| Crystal | Symmetry | System | Theory | Remark | Result |
|---|---|---|---|---|---|
| L12 NbRh3 | - | - | PBEsol+DMFT | - | largest lasting moment of a d shell in the paramagnet 0.048 μB; largest instantaneous moment of a d shell 1.703 μB; mass enhancement of the quasiparticles 1.149 |
| Cu1 Ge1 Si1 Ta1 | P4/nmm | - | PBEsol | - | elastic constant C33 261.1 GPa; elastic constant C44 97.46 GPa; Poisson's ratio (Hill average) 0.270; longitudinal speed of sound in a polycrystal 5.448 km/s; transverse speed of sound in a polycrystal 3.061 km/s; elastic Debye temperature 417.8 K |
| O2 S1 Sn2 | Cm | - | rVV10 | - | volume 19.7 Å³/atom |
| Hg2 S1 Se2 Zn1 | Cm | - | HSE06 | - | volume 26.0 Å³/atom |
| WVSiGe3 | Amm2 | - | r2SCAN | - | density 9.268 g/cm³; mean distance to the nearest neighbour 2.631 Å; lattice constant a 4.609 Å; lattice constant b 4.625 Å; lattice constant c 8.083 Å; mean distance from the V site to its 10 nearest neighbours 2.670 Å |
| Cs1 Ge2 K1 Pd1 | P-6m2 | biaxial ε_∥ = +2%, (10-10) plane | SOGGA | - | lowest optical phonon at the zone centre (negative if imaginary) 25.22 cm⁻¹ |
| In5 Pd1 Zr1 | P4/mmm | - | PET-MAD-S 1.6 (machine-learned potential) | - | formation energy -0.36 eV/atom |
| In2 Mg1 N4 Zr1 | I-42m | - | PBEsol | - | elastic constant C13 115.3 GPa; elastic constant C33 168.3 GPa; elastic constant C44 66.84 GPa; Poisson's ratio (Hill average) 0.342; longitudinal speed of sound in a polycrystal 5.906 km/s; transverse speed of sound in a polycrystal 2.897 km/s |
| MgAu2ZnGa | P3m1 | - | PET-MAD-S 1.6 (machine-learned potential) | - | bulk modulus 84 GPa |
| Ca3 Cl3 S2 Se1 Tl3 | Cm | uniaxial [100] strain of +1% | rVV10 | - | calculated smallest direct gap 2.617 eV |
| lutetium vanadate | Cmcm | - | EV93 | - | mean electronic relative permittivity 3.850; long-wavelength refractive index (mean over directions) 1.962 |
| BaSrCa4P4 | C2/m | - | PBEsol | doubtful | mean electron effective mass 0.63 m_e |
| Ga6PSb5 | P3m1 | - | PET-MAD-S 1.6 (machine-learned potential) | - | bulk modulus 52 GPa |
| Cd1 Cu1 O3 Zn1 | P-3m1 | - | LDA | - | net magnetic moment 0.17 μB/atom |
| L12 PdCu3 | - | - | BEEF-vdW | doubtful: it includes the strain energy of another functional's geometry | energy relative to the I4/mmm structure -8.50 meV/atom |
| O1 Se2 V1 Y1 | C2/m | at 2.5 GPa | r2SCAN | - | lowest optical phonon at the zone centre (negative if imaginary) 81.33 cm⁻¹ |